Computed values

We ran PBEsol on a (0001) film of Pt2Cu (about 13 Å thick, with Ni for the outermost Pt) and found that its work function Φ is 5.02 eV.

We ran r2SCAN+SOC on a Ta dopant on a Zr site (site 1 of 2) in HfZrMoN3 in P-6m2 (1/8 substitution) and found that its DOS within ~0.4 eV of E_F is 0.495 states/eV per atom.

When Fe2Pd6Cu (100) in Fmmm (7.8 Å thick layer) is calculated with HSE06, the calculated energy band gap is 0.00 eV.

We ran PBEsol on LaCrF6 in Fm-3m and found that its largest local spin magnetic moment μ_spin is 2.490 Bohr magnetons.

We ran HISS on ordered Zr0.5Ti0.5PtPd2 in P4/mmm and found that its calculated energy band gap is 0.00 eV.

When a (11-20) film of Ca2Mg2Cu (about 8 Å thick (on the ordered crystal's own axes), with Sr for the outermost Ca) is calculated with PBEsol, the DOS within ~0.2 eV of E_F is 0.860 states/eV per atom.

When SrCa2Au in Pnma is calculated with TM (remark: doubtful: it includes the strain energy of another functional's geometry), the heat of formation is -0.34 eV/atom.

When ordered Mg2AgIn0.5Ga0.5S4 in Amm2 is calculated with HSE06, the crystal density is 3.418 g cm⁻³, the mean nearest-neighbour distance is 2.411 Å, the lattice parameter along the a axis is 8.166 Å, the cell length b is 8.159 Å, the lattice constant c is 11.00 Å and the average nearest-neighbor distance around In (CN = 4) is 2.453 Å.

When Zn3S2Te (11-20) in P3m1 (4.0 Å thick layer) is calculated with HISS, the calculated energy band gap is 4.10 eV.

When ordered In0.25Ga0.75Te0.75S0.25 in Cm is calculated with r2SCAN+D3(BJ), the average volume per atom is 29.4 Å^3/atom.

We ran PBEsol on Ti7VSi8 in Pmmm and found that its heat of formation is -0.59 eV/atom.

When a neutral K-site vacancy (site 2 of 2) in K4Hf5O12 in P-3m1 (supercell size: 42 atoms, reference: pure elements) is calculated with r2SCAN+D3(BJ), the E_f is 5.09 eV.

When Ta4AlS8 in F-43m is calculated with SevenNet-l3i5 (machine-learned potential), the bulk elastic modulus is 80 GPa.

We ran r2SCAN on FeIr4Rh3 (010) in C2/m (4.0 Å thick layer) (remark: doubtful) and found that its E_surf is 2.73 J/m².

When a Rh dopant on a Nb site in cubic perovskite BaNbO3 (1/7 substitution) is calculated with HSE06, the DOS within ~0.4 eV of E_F is 0.154 states/eV per atom.

We ran WC on CsVCl6 in C2/m (remark: doubtful) and found that its conduction-band effective mass is 2.77 m_0.

When Pt5S4Se6 in P3m1 is calculated with rVV10, the DOS within ~0.4 eV of E_F is 0.244 states/eV per atom, the Voigt–Reuss–Hill shear modulus is 32.84 GPa, the VRH Young's modulus is 81.77 GPa, the C11 is 170.8 GPa, the C12 is 55.18 GPa and the C13 is 33.31 GPa.

We ran BLYP+D3 on CdInGaGeN4 in I-4 and found that its m_h* (harmonic average over directions) is 0.142 m_0 and its ΔH_mix relative to CdIn2GeN4 (I-42m) and CdGa2GeN4 (I-42m) is -4.885 meV atom⁻¹.

We ran BEEF-vdW on a Lu dopant on a La site (next to 4 Ag and 8 Si) in La2AgSi3 in Fmmm (1/8 substitution) and found that its DOS within ~0.4 eV of E_F is 0.418 states/eV per atom.

When SrSbO2Cl (010) in P21/m (8.3 Å thick layer) is calculated with r2SCAN+rVV10, the EA is 2.08 eV.

When ordered Ga0.4Al0.6As0.6Sb0.4 in Imm2 is calculated with PBEsol, the lowest optical phonon frequency at Γ (imaginary shown as negative) is 48.62 cm⁻¹.

When ZnY2GeN4 in Fmm2 is calculated with mBJ, the onset of the high-absorption region (α ≥ 10/μm) is 3.845 eV, the R(589 nm) is 17.13 %, the real part of the complex refractive index at 589 nm is 2.412, the k (589 nm) is 0.000, the real part of the complex refractive index at 193 nm is 2.162 and the k (193 nm) is 1.602.

We ran r2SCAN on neutral Co on the Ru site (next to 4 Al, 1 Co, 4 Nb and 5 Ru) in NbRuCoAl in P4mm (48-atom simulation cell) (remark: not the ground state) and found that its mean radial displacement of the defect's first coordination shell (positive outward) is -0.015 Å and its largest host-atom relaxation distance is 0.039 Å.

We ran HSE06 on Rh2CuAl3 in P4/mmm (remark: doubtful: it includes the strain energy of another functional's geometry) and found that its heat of formation is -0.98 eV/atom.

When Se substituting for Cl in KClF6 in R-3 (1 in 4) is calculated with HSE06, the calculated electronic gap between occupied and empty levels is 1.955 eV, the cell spin magnetic moment is 1 Bohr magnetons and the largest local spin magnetic moment μ_spin is 0.164 Bohr magnetons.

When a neutral Mg-site vacancy (next to 5 Al, 8 Mg and 1 Sr) in SrMg7Al5 in Cm (supercell size: 26 atoms, reference: pure elements) is calculated with OFR2 (remark: doubtful: it includes the strain energy of another functional's geometry), the E_f is 0.92 eV.

We ran HSE06 on a B dopant on a Si site in Cu2MnSiSe4 in I-42m (1/4 substitution) and found that its calculated max. energy gap near E_F is 1.641 eV, its calculated electronic gap between occupied and empty levels is 0.000 eV, its cell spin magnetic moment is 19 Bohr magnetons and its largest local spin magnetic moment μ_spin is 4.466 Bohr magnetons.

When SrScSn (100) in P4/nmm (4.8 Å thick layer) is calculated with MS1 (remark: doubtful: it includes the strain energy of another functional's geometry), the E_surf is 0.79 J/m².

When In2SiO in Fdd2 is calculated with optB88-vdW (remark: doubtful: the average over energy may be far from the value at the Fermi level itself, and can even change the other way), the DOS within ~0.4 eV of E_F is 0.148 states/eV per atom.

We ran r2SCAN on V11Mo (001) in Immm (19.0 Å thick layer) and found that its E_surf is 2.76 J/m².

We ran r2SCAN on a Sn dopant on a Ru site (site 2 of 2) in nine-layer rhombohedral BaRuO3 (1/6 substitution) and found that its lattice parameter along the a axis is 5.790 Å, its lattice constant c is 21.87 Å, its average nearest-neighbor distance at the 6-coordinate dopant site is 2.065 Å and its change in cell volume per atom is 2.546 %.

When Pd8Cu2In (100) in C2/m (13.2 Å thick layer) is calculated with HSE06, the work function Φ is 4.76 eV.